Simulation summary

crystal, case, theory, remark, shortest bond length Mo-Cl [Å], longest bond length Mo-Cl [Å], bond length Mo-Al (to the surface) [Å], height above the adsorbate-free surface's top heavy atom [Å]
uncovered (111) face of aluminum, "Mo atom (bonded to 5 Cl, and to Al of the surface) of intact adsorbed MoCl5, areal coverage of 0.91 per square nanometer", r2SCAN+rVV10, may be in another magnetic state, 2.33, 2.50, 2.75, 2.6